InAs covered by a-Zr₀.₉Sc₀.₁O₁.₉₅ was studied in r²SCAN with hybrid band edges (remark: a learned potential made the glass; this method failed its lab check), where its electron barrier equals 2.881 eV and its hole barrier equals 2.504 eV.

Within r²SCAN+rVV10 with HSE06 band edges, AgGaSe₂ (110) (I4̄2d) with a Fe (110) (Im3̄m) overlayer (remark: this method failed a lab check: a barrier's change between two metals on one substrate) is found to have an electron barrier of -0.13 eV and a hole barrier of 1.52 eV.

Within r²SCAN with hybrid band edges, amorphous Sc0.8Si0.2O1.6 on Si (remark: a learned potential made the glass; this method failed its lab check) is found to have an electron barrier of 2.011 eV and a hole barrier of 3.358 eV.

Within r²SCAN+rVV10 with HSE06 band edges, GeS (100) (Pnma) with a Ta (110) (Im3̄m) overlayer (remark: this method failed a lab check: a barrier's change between two metals on one substrate) is found to have an electron barrier of 1.61 eV and a hole barrier of 0.08 eV.

Within r²SCAN with HSE06 band edges, the Hf₅Si₃/Si (001) metal-semiconductor junction, with F segregation (remark: this method failed its lab check) is found to have an electron barrier of 0.33 eV and a hole barrier of 0.79 eV.

the NiSi/InGaAs₂ (001) metal-semiconductor junction was studied in r²SCAN with HSE06 band edges (remark: this method failed a lab check: a barrier's change between two contacts on one III–V crystal; this method failed a lab check: a barrier's change between two nitrides or other such compounds on Si or Ge), where its electron barrier equals 0.08 eV and its hole barrier equals 0.44 eV.

HfNi2Ga on ZnSe(110) was studied in r²SCAN with HSE06 band edges (remark: this method failed its lab check), where its electron barrier equals 0.89 eV and its hole barrier equals 1.40 eV.

In the lab, CoSi on SiC (α) shows a Schottky barrier for electrons of 1.05 eV (n-type, polycrystalline silicide contact). Within r²SCAN with HSE06 band edges, the CoSi/4H-SiC (0001̄) metal-semiconductor junction (remark: this method failed its lab check) is found to have an electron barrier of 1.30 eV and a hole barrier of 1.84 eV.